Calculated properties

At the r2SCAN-L level, PdPbI6 in No. 166 (+1.5% (0001) biaxial strain) (remark: doubtful: the average over energy may be far from the value at the Fermi level itself, and can even change the other way) shows a density of electronic states g(E) within roughly 0.2 eV on either side of the Fermi level of 0.508 states/eV per atom.
According to HSE, YRu2GeC in No. 63 has a density of electronic states g(E) within roughly 0.2 eV on either side of the Fermi level of 0.379 states/eV per atom.
According to HSE, TiAu2Al in No. 123 has a density of electronic states g(E) within roughly 0.2 eV on either side of the Fermi level of 0.376 states/eV per atom, a spin polarization ratio near the Fermi energy of 10.32 % and a largest local magnetic moment (spin contribution) of 0.957 μ_B.
According to MVS, BaPbAu2As2 in No. 164 (+1.6% biaxial strain parallel to (11-20), zero out-of-plane strain) has a density of electronic states g(E) within roughly 0.2 eV on either side of the Fermi level of 0.129 states/eV per atom.
According to HSE12s, MgSc2CSn in No. 123 has a density of electronic states g(E) within roughly 0.2 eV on either side of the Fermi level of 0.073 states/eV per atom.
At the GGA-PBEsol level, GdNiSn4Ge2 in No. 166 shows a density of electronic states g(E) within roughly 0.2 eV on either side of the Fermi level of 0.470 states/eV per atom, a spin polarization ratio near the Fermi energy of -25.35 % and a largest local magnetic moment (spin contribution) of 6.743 μ_B.
According to r²SCAN, Hf3Rh in No. 223 has a density of electronic states g(E) within roughly 0.2 eV on either side of the Fermi level of 1.150 states/eV per atom.
At the M11-L level, ScPt2Hg in No. 123 shows a density of electronic states g(E) within roughly 0.2 eV on either side of the Fermi level of 0.595 states/eV per atom and a Fermi velocity averaged over the Fermi surface of 4.365 10⁵ m/s.
At the LDA level, YTaPb in P4/nmm shows a density of electronic states g(E) within roughly 0.2 eV on either side of the Fermi level of 0.909 states/eV per atom.
According to HSE, Co3Ag3Cu in No. 8 has a density of electronic states g(E) within roughly 0.2 eV on either side of the Fermi level of 0.214 states/eV per atom, a spin polarization ratio near the Fermi energy of -9.62 % and a largest local magnetic moment (spin contribution) of 2.297 μ_B.
At the r²SCAN level, Fe5Te4 in No. 87 shows a density of electronic states g(E) within roughly 0.2 eV on either side of the Fermi level of 0.568 states/eV per atom, a spin polarization ratio near the Fermi energy of -21.86 % and a largest local magnetic moment (spin contribution) of 2.787 μ_B.
According to r2SCAN+rVV10, Nb2MoS4Se2 in No. 187 has a density of electronic states g(E) within roughly 0.2 eV on either side of the Fermi level of 0.658 states/eV per atom.
At the r²SCAN level, ordered YTa0.5Nb0.5Sn in No. 115 (under +3% shear between [110] and [001]) shows a density of electronic states g(E) within roughly 0.2 eV on either side of the Fermi level of 0.971 states/eV per atom, a total energy per atom referenced to zero strain of 3.396 meV atom⁻¹ and a shear stress σs of 1.526 GPa.
At the HSE12s level, RuCo3 in P-6m2 shows a density of electronic states g(E) within roughly 0.2 eV on either side of the Fermi level of 0.508 states/eV per atom, a spin polarization ratio near the Fermi energy of -55.30 % and a largest local magnetic moment (spin contribution) of 2.306 μ_B.
At the HSE level, Ti2Au4Cd3 in No. 164 shows a density of electronic states g(E) within roughly 0.2 eV on either side of the Fermi level of 0.451 states/eV per atom.
According to r²SCAN, ordered AgSbSe0.5S2.5 in No. 8 (P = 1.5 GPa) has a density of electronic states g(E) within roughly 0.2 eV on either side of the Fermi level of 0.478 states/eV per atom.
According to HSE, BaIn6Si2 in No. 123 (cell parameters taken from BaIn6Al2) has a density of electronic states g(E) within roughly 0.2 eV on either side of the Fermi level of 0.461 states/eV per atom.
At the r²SCAN level, MgRh4In3 in No. 65 shows a density of electronic states g(E) within roughly 0.2 eV on either side of the Fermi level of 0.192 states/eV per atom.
At the N12 level, HfTaSeTe3 in No. 6 (+2% biaxial strain parallel to (001), zero out-of-plane strain) shows a density of electronic states g(E) within roughly 0.2 eV on either side of the Fermi level of 0.499 states/eV per atom.
According to HSE, D022 titanium trialuminide has a density of electronic states g(E) within roughly 0.2 eV on either side of the Fermi level of 0.286 states/eV per atom and a Fermi velocity averaged over the Fermi surface of 7.139 10⁵ m/s.
According to WC, A15 niobium-germanium (remark: doubtful: the average over energy may be far from the value at the Fermi level itself, and can even change the other way) has a density of electronic states g(E) within roughly 0.2 eV on either side of the Fermi level of 1.408 states/eV per atom.
At the HSE level, CsCl-type CoGa (+3.6% strain along [001], no Poisson relaxation) shows a density of electronic states g(E) within roughly 0.2 eV on either side of the Fermi level of 0.333 states/eV per atom and a Fermi velocity averaged over the Fermi surface of 3.204 10⁵ m/s.
At the r2SCAN-L level, FeCo8 in I4/mmm (+2% uniaxial strain along [100]) shows a density of electronic states g(E) within roughly 0.2 eV on either side of the Fermi level of 0.948 states/eV per atom, a spin polarization ratio near the Fermi energy of -71.62 % and a largest local magnetic moment (spin contribution) of 2.656 μ_B.
According to r²SCAN, W3C2 in No. 63 has a density of electronic states g(E) within roughly 0.2 eV on either side of the Fermi level of 0.303 states/eV per atom.
According to r²SCAN, Ba2AuAg3Ge4 in No. 115 (P = 3 GPa) has a density of electronic states g(E) within roughly 0.2 eV on either side of the Fermi level of 0.443 states/eV per atom.
According to r2SCAN+rVV10, ordered Cu3Sn0.5Ge0.5 in No. 123 has a density of electronic states g(E) within roughly 0.2 eV on either side of the Fermi level of 0.287 states/eV per atom.
At the GGA-PBEsol level, Cd3SiO in Imma shows a density of electronic states g(E) within roughly 0.2 eV on either side of the Fermi level of 0.200 states/eV per atom.
At the HSE level, Hf3Ru in Pm-3n (on the lattice of Nb3Ru) shows a density of electronic states g(E) within roughly 0.2 eV on either side of the Fermi level of 0.754 states/eV per atom.
According to WC, CsMg2Pb2As3 in No. 47 has a density of electronic states g(E) within roughly 0.2 eV on either side of the Fermi level of 0.140 states/eV per atom.
According to GGA-PBEsol, LiMgPdPb in No. 216 has a density of electronic states g(E) within roughly 0.2 eV on either side of the Fermi level of 0.274 states/eV per atom, a Fermi velocity averaged over the Fermi surface of 9.464 10⁵ m/s, a Voigt–Reuss–Hill shear modulus of 29.39 GPa, a VRH-averaged elastic modulus E of 77.26 GPa, a stiffness matrix element C11 of 86.26 GPa and a stiffness matrix element C12 of 61.01 GPa.
According to LAK, TaV4W5 in P4/mmm has a density of electronic states g(E) within roughly 0.2 eV on either side of the Fermi level of 0.800 states/eV per atom.
According to r2SCAN-L, SnHfS3Te in P3m1 has a density of electronic states g(E) within roughly 0.2 eV on either side of the Fermi level of 0.229 states/eV per atom.